DFT results

According to G0W0 with the Bethe-Salpeter equation (from r2SCAN), HfSnO4 (space group Cmmm) has a calculated G0W0+BSE optical gap of 4.38 eV, a lowest zero-momentum exciton energy EX (G0W0/BSE) of 4.38 eV and a calculated exciton binding energy included in the optical gap of 0.27 eV.
According to r2SCAN, an interstitial Cl atom in HfTaN2 (space group Pbcm) (remark: with the framework broken) has a binding energy for single-Cl insertion of -7.54 eV.
According to r2SCAN, Y12Pd5In (space group Immm) has a magnetic moment per atom of 0.0 Bohr magnetons per atom.
At the r2SCAN+rVV10 level, Nd2ZnSb4(110) (space group P-4m2) shows a surface formation energy of 0.9 J/m^2.
At the r2SCAN+rVV10 level, ordered GeSe0.875S0.125 (space group P-1) shows a layer exfoliation energy of 29.7 meV Å⁻².
At the PBEsol level, Sc2RuAl3 (space group P63/mmc) shows a shear elastic modulus of 71 GPa and an E of 179 GPa.
According to an estimate of Ce³⁺'s light (r2SCAN+U ΔSCF and a learned potential's force constants, scaled to measurement), Y3InO6 (space group R-3) has a predicted energy of the 5d–4f luminescence of Ce³⁺ of 3.00 eV.
At the RPBE level, ordered Hg0.5Zn0.5S(11-20) (space group R3m) (remark: relaxed again to a volume 11% larger than its try's) shows a ΔE_H (RPBE) of 0.64 eV.
According to an optimally tuned hybrid with spin-orbit coupling, Cu2ZnSiSe2S2 (space group C2) has a calculated band gap Eg of 2.3 eV.
According to r2SCAN, InIr2O6 (space group P21/m) has a shear elastic modulus of 83 GPa and an E of 219 GPa.
At the r2SCAN+rVV10 level, Zr5Ga3 (space group P63/mcm) shows an incompressibility of 115 GPa.
At the r2SCAN level, VReO4 (space group C2/m) shows an incompressibility of 260 GPa.